Formula, Symmetry, Case, Functional, Remark, Result
YGe3, No. 63, under 2 GPa pressure, optB88-vdW, -, density of states within about 0.2 eV of the Fermi level 0.313 states/eV per atom
LiHfPd2, No. 225, at the lattice parameters of MgHfPd2, DFT-PBEsol, -, density of states within about 0.2 eV of the Fermi level 0.618 states/eV per atom; mean Fermi velocity 5.780 10⁵ m/s; shear modulus (Hill average) 17.13 GPa; Young's modulus (Hill average) 48.52 GPa; elastic constant C11 106.0 GPa; elastic constant C12 92.23 GPa
KSnP, No. 186, -, DFT-PBEsol, doubtful, mean electronic relative permittivity 9.308; long-wavelength refractive index (mean over directions) 3.051
Ti2NbSb, P4/mmm, on the lattice of Hf2NbSb, DFT (LDA), -, density of states within about 0.2 eV of the Fermi level 0.938 states/eV per atom; mean Fermi velocity 2.737 10⁵ m/s